DFT results

At the PET-OMat-S (machine-learned potential) level, Mg2Cu3S4Te [R3m, rhombohedral] (ε_[0001] = +3%, uniaxial) shows a cell volume per atom of 21.6 A^3/atom.
At the r2SCAN+D3(BJ) level, Mg2Al2S3Te2 [P-3m1, trigonal] shows an effective mass of electrons of 0.34 m_e.
At the LDA level, B2 NiAl shows an average DOS within approximately ±0.4 eV of the Fermi level of 0.421 states/eV per atom.
At the PET-OMAD-S (machine-learned potential) level, B5N3PAs [Imm2, orthorhombic] (remark: without LO-TO splitting) shows a highest-frequency Γ mode without LO–TO splitting of 1008 cm-1.
At the r2SCAN level, CuAl2Ga3O8 [R3m, rhombohedral] shows a formation energy per atom of -2.23 eV atom⁻¹.
According to mBEEF, VTiSi [P4/nmm, tetragonal] has a theoretical E_g of 0.00 eV.
At the OFR2 level, Sc4ZrN4 [I4/m, tetragonal] (remark: doubtful: it includes the strain energy of another functional's geometry) shows a formation energy per atom of -1.91 eV atom⁻¹.
At the r2SCAN level, BaSb2Al2O7 [R32] (-2.4% uniaxial strain along [11-20]) shows a cell volume per atom of 17.1 A^3/atom.
At the HSE06 level, Ba2CuAuO4 [P4/mmm, tetragonal] shows an average DOS within approximately ±0.2 eV of the Fermi level of 0.310 states/eV per atom and a maximum atom-resolved spin moment of 0.605 μB.
At the rMS-RPBEl level, Mg4STe3 [Cm, monoclinic] shows a cell volume per atom of 31.7 A^3/atom.
At the PBEsol level, Cd3SnTe4 [I-42m, tetragonal] shows a lowest optical-branch frequency at the BZ center (negative for an imaginary mode) of 24.16 cm-1, an average electronic part of the relative permittivity of 9.761 and a n_∞ (orientational average) of 3.124.
According to DD-r2SCANH, SnH3Cl [Cmc21] (at 4 GPa) has a theoretical minimum vertical band gap of 6.787 eV.